| Formula | Space group | Functional | Excess of the least direct gap over the band gap by DD-r2SCANH [eV] |
|---|---|---|---|
| stannite-type Cu2ZnSiTe4 | - | DD-r2SCANH with spin-orbit coupling | 0.09 |
| Cu2CdSiTe2S2 | C2, #5 | DD-r2SCANH with spin-orbit coupling | 0.00 |
| NaTlO2 | R-3m, #166 | DD-r2SCANH with spin-orbit coupling | 0.12 |
| RhSi2O(PO4)3 | P321, #150 | DD-r2SCANH with spin-orbit coupling | 0.00 |
| SrSn2O3 | Pcca, #54 | DD-r2SCANH with spin-orbit coupling | 0.25 |
| Ge2SiSe6 | C2/c | DD-r2SCANH with spin-orbit coupling | 0.12 |
| Tl3AsSe3 (thallium arsenic selenide) | R3m, #160 | DD-r2SCANH with spin-orbit coupling | 0.00 |
| ScInO3 | Ibca | DD-r2SCANH with spin-orbit coupling | 0.00 |
| LaHfSbO6 | P312 | DD-r2SCANH with spin-orbit coupling | 0.02 |
| Ag2Al2Te3S | C2, #5 | DD-r2SCANH with spin-orbit coupling | 0.00 |
| K4Bi2O5 | P-1, #2 | DD-r2SCANH with spin-orbit coupling | 0.03 |
| H-type lanthanum disilicate | P-1, #2 | DD-r2SCANH with spin-orbit coupling | 0.03 |
| Ba2NF | R-3m, #166 | DD-r2SCANH with spin-orbit coupling | 0.00 |
| Ca2Ge7O16 | P-4b2, #117 | DD-r2SCANH with spin-orbit coupling | 0.02 |
| Ca2H3Br | P-3m1 | DD-r2SCANH with spin-orbit coupling | 0.29 |
| chalcopyrite AgGaSe2 | I-42d | DD-r2SCANH with spin-orbit coupling | 0.00 |